Crystal  Case  Functional  Remark  Result
amorphous multicomponent oxide with In, Ga and Zn cations in a mole ratio of 2:1:3  Ga atom (bonded to 4 O; 3.38 Å from the defect) at an O vacancy (charge 0; the missing O was bonded to 1 In, 1 Ga and 1 Zn; nearest metals Ga at 1.7 Å, Zn at 1.7 Å, In at 2.2 Å, In at 3.0 Å and Zn at 3.3 Å)  DFT-r2SCAN  such values missed their lab check; a learned potential made the glass  ⁷¹Ga C_Q 18.6 MHz; electric field gradient asymmetry parameter 0.88
In-Ga-O in the amorphous phase (In:Ga at. ratio 1:5)  Ga atom (bonded to 4 O; 3.44 Å from the defect) (the higher in coupling of 2 such) at an O vacancy with one H 2.2 Å away (charge -1; as H on metal; the missing O was bonded to 3 Ga; the metals nearest to the vacant site are Ga at 1.5 Å, Ga at 1.6 Å, Ga at 2.2 Å, In at 3.2 Å and Ga at 3.4 Å)  HSE06 on r2SCAN geometries  such values missed their lab check; a learned potential made the glass; metals trap two of the electrons, and in HSE06 such forms are almost never as stable as charge +1  ⁷¹Ga C_Q 11.5 MHz